Calculated properties

According to r2SCAN+D3(BJ), orthorhombic LiAgGeO₃ [#19] has a hole conductivity effective mass (directional harmonic mean) of 2.969 m_0. According to MS0, trigonal GaAlSeS [#156] has a hole conductivity effective mass (directional harmonic mean) of 0.529 m_0. According to M11-L, CdZn3S2Se2 [P3m1] has a hole conductivity effective mass (directional harmonic mean) of 0.405 m_0. According to r2SCAN+D3(BJ), orthorhombic As₂ZrO₅ [#36] has a hole conductivity effective mass (directional harmonic mean) of 1.778 m_0. At the HSE06 level, tetragonal Cd₄STe₃ [#121] shows a hole conductivity effective mass (directional harmonic mean) of 0.254 m_0, a Voigt–Reuss–Hill shear modulus of 15.61 GPa, an E_Hill of 41.84 GPa, an elastic modulus C11 of 56.50 GPa, an elastic modulus C12 of 37.31 GPa and an elastic modulus C13 of 37.33 GPa. At the TASK level, tetragonal LaLuCu₂O₂Se₂ [#99] shows a hole conductivity effective mass (directional harmonic mean) of 0.759 m_0. At the r2SCAN+D3(BJ) level, orthorhombic Sr₂Li₂AsPO₈ [#38] shows a hole conductivity effective mass (directional harmonic mean) of 2.711 m_0. According to r2SCAN, Mg2Zr3TiO10 [Cm] (remark: doubtful) has a hole conductivity effective mass (directional harmonic mean) of 3.672 m_0.